DFT results

formula & theory & N(E) within ~0.2 eV of E$_F$ [states/eV per atom] \\
\hline
delta-VN & PBEsol & 0.832 \\